First-principles data

formula & symmetry & system & functional & remark & result \\
\hline
W$_3$TaSi$_5$ & Cm & - & optB88-vdW & - & energy of formation -0.1 eV per atom \\
TaNbP2 & C2 & C2 order & PET-OMat-S (machine-learned potential) & - & energy of formation -1.0 eV per atom \\
BaPtIn & P-6m2 & - & RPBE & - & density of states within about 0.2 eV of the Fermi level 0.745 states/eV per atom; mean Fermi velocity 4.434 10⁵ m/s \\
Co2GeSi & P4/mmm & - & r2SCAN & - & computed band gap 0.0 eV \\
bismuth orthotantalate & Cmc2$_1$ & - & PBE & - & energy of formation -2.2 eV per atom \\
CaAl$_2$Ge$_2$ & P-3m1 & - & PBEsol & - & resistivity times mean free path, ρλ (along c) 99.45 10⁻¹⁶ Ω m² \\
cadmium germanium nitride & P3m1 & - & LDA & - & energy of formation -0.1 eV per atom \\
Na$_3$CoP$_2$O$_8$ & C2/c & - & PBE+U & - & net moment 0.3 μB per atom \\
MgCl2 & P42/mnm & -2% biaxial strain in the (001) plane & SCAN & - & hole mass (harmonic mean over directions) 1.401 m_e; energy relative to the unstrained cell 4.644 meV/atom; mean in-plane stress, positive in tension -1.688 GPa \\
CuFeOSe & P3m1 & - & revPBE & not the ground state & net moment 1.1 μB per atom \\
collapsed tetragonal calcium iron arsenide & - & -0.8% isotropic strain within the (110) plane & PBEsol & - & lowest optical phonon at the zone centre (negative if imaginary) 158.3 cm⁻¹ \\
ScBN$_2$ & P3m1 & at a pressure of 4 GPa & PET-OMAD-S (machine-learned potential) & - & volume 10 Å³ per atom \\